DFT results

CsAlTe2 [C2, monoclinic], As_Te (4-fold site), 1 of 16 replaced; PBEsol; total magnetization of the cell: 1 Bohr magnetons; highest spin moment of any atom: 0.354 Bohr magnetons
V8Ga4BC3 [R3m, rhombohedral]; SevenNet-l3i5 (machine-learned potential); E_f: -0.5 eV atom⁻¹
Ta2V3Rh [P63/mmc, hexagonal]; LDA; electronic density of states near the Fermi level (within about 0.4 eV): 0.988 states/eV per atom
In2Ga2S3Se3 [R3], neutral S vacancy, 40-atom cell; HSE06; calculated largest eigenvalue gap in the neighborhood of the Fermi level: 0.377 eV; calculated energy gap between occupied and unoccupied states: 0.377 eV
ordered Mg0.25Cd0.5Zn0.25O [Cm, monoclinic], N_O (site 6 of 8), x_N = 6.25%; MS-B86bl; total magnetization of the cell: 1 Bohr magnetons; highest spin moment of any atom: 0.509 Bohr magnetons
TiV2N [P4/nmm, tetragonal], neutral Vac_N, 32-atom host supercell, chemical potentials taken from the elemental phases; r2SCAN; formation energy E_f: 4.0 eV
reidite (ZrSiO4) [I41/a], Ga substituting for Si, 1 in 10; PBEsol; ΔE_sub: 4.8 eV
Hf2ZrTiN4 [P4/mmm], Pb substituting for Zr, 1 in 4; HSE06; electronic density of states near the Fermi level (within about 0.4 eV): 0.274 states/eV per atom